First-principles data

When O at an interstitial site in amorphous In-Ga-Zn oxide (In:Ga:Zn = 2:1:2 at. ratio) (at a site where it rests at charge 0 as a peroxide ion, with O bonded to Ga at 1.97 Å, In at 2.24 Å, and O bonded to Zn at 1.98 Å, Zn at 2.00 Å, Zn at 2.43 Å) is calculated with DD-PBE0 (remark: a learned potential made the glass; not checked against measurements, and a related check on crystals missed; one site in one model; a lower form exists; includes a lasting rearrangement of the glass), the transition level below conduction band (0/-2) is 1.18 eV and the transition level above valence band (0/-2) is 1.89 eV.

We ran HSE06 on N on O's site in amorphous Ga-Zn oxide (Ga:Zn = 1:2) (at an O site originally bonded to Ga at 1.86 Å, Ga at 1.88 Å, Zn at 1.96 Å) (remark: a learned potential made the glass; not checked against measurements, and a related check on crystals missed; a single hole may be bound too weakly; one site in one model) and found that its transition level below conduction band (+1/0) is 1.59 eV, its transition level below conduction band (0/-1) is 1.22 eV, its transition level above valence band (+1/0) is 1.17 eV and its transition level above valence band (0/-1) is 1.55 eV.

When substitutional Zn at the B site with an adjacent H adatom in a freestanding h-BN monolayer is calculated with r2SCAN+rVV10+SOC (remark: the conduction band edge is a weakly bound state; such values missed their lab check), the transition level below conduction band (+1/0) is 5.71 eV, the transition level below conduction band (0/-1) is 1.60 eV and the transition level below conduction band (-1/-2) is -0.28 eV.

When substitutional Cl at the O site in amorphous InGaZnO4 (O site with Ga–O = 1.83 Å and Zn–O = 1.93, 1.96 Å before defect formation) is calculated with DD-PBE0 (remark: a learned potential made the glass; not checked against measurements; one site in one model; one of its charges may have a lower form; includes a lasting rearrangement of the glass), the transition level below conduction band (+1/-1) is -1.14 eV.